According to HISS, W on Si's site near the interface of SiO2 on Si3N4 (1.2 Å into the amorphous SiO2 from interface 2, at a site bonded to 1 N + 3 O) (remark: one site in one model; shallow levels aren't counted; includes a wider rearrangement of the stack) has a most stable defect charge state with the Fermi energy at the amorphous Si₃N₄ valence-band edge of 1 e and an equilibrium defect charge in the n-type limit, E_F = E_C of amorphous Si₃N₄ of -2 e.